Tutton salt K2Mg(SeO4)2·6H2O: calculated and measured properties

### Density
| source | value | notes |
|---|---|---|
| DFT (r2SCAN) | 2.4 g/cm³ | calculated |
| measured | 2.3645 g/cm³ | 293 K |
| measured | 2.365 g/cm³ | monoclinic |